{"formula": "dissociation of adsorbed CH3OH to adsorbed CH2OH and H on Rh(111) with 1.9 preadsorbed acetylacetonate ligands per nm²", "case": "1.57 nm² cell, acac: acetylacetonate", "xc": "harmonic transition-state theory on RPBE//rev-vdW-DF2", "remark": "the barrier may be too high, as the path starts above the reactants' lowest state", "log10 k_fwd (s⁻¹) at 200 °C": 6.1, "log10 k_fwd (s⁻¹) at 300 °C": 7.3, "log10 k_fwd (s⁻¹) at 400 °C": 8.2, "log10 of the reverse reaction rate per site in s⁻¹ at unit coverages and 300 °C": 10.5}
{"formula": "aqueous-phase scission of the indium–nitrogen bond in In(OH)2(H2O)-NHIn(OH)2(H2O) (a molecular model for InN) by the OH⁻ ion", "case": "with 3 extra water molecules treated explicitly, 1 mol L⁻¹ etchant, via hydrolysis", "xc": "PBE0-D3(BJ)/SMD//B3LYP-D4", "remark": "this method missed its lab check; includes the metal's uptake of water; the metal may hold too few waters; forms with a further bridge, which can be much lower, were left out", "G_rel(TS) referenced to separated reactants, In-N bond cleavage plus H transfer, 25 °C [kJ/mol]": 19.1}
{"formula": "reaction Ni(CH2CHCH2)(Cp)* → Ni(CH2CHCH)(Cp)* + H* on Ni-terminated δ-Ni2Si(100) (axes b < a < c) precovered with 2.9 N(CH3)2 per nm²", "case": "supercell area of 1.05 nm²", "xc": "rev-vdW-DF2", "remark": "this method missed its lab check on clean surfaces' barriers; the layer rearranges into a higher form than its reference, and a lower one may exist; an adsorbate's ring lies on the surface, and has nearly left its metal; the surface itself rearranges", "ETS − EIS, with the adsorbed reactant as initial state [eV]": 0.69}
{"formula": "Si dangling bond (backed by three C) with P in place of the Si near the interface of nitrided SiO2 on the polar faces of 4H-SiC", "case": "0.7 Å into the 4H-SiC from interface 1 (4H-SiC Si face (0001), SiO2 nitrided)", "xc": "HISS", "remark": "one site in one model; not checked against measurements", "passivation reaction energy (negative if exothermic) exchanging atoms with black P and Si (Fermi level at mid-gap of 4H-SiC) [eV]": -0.20}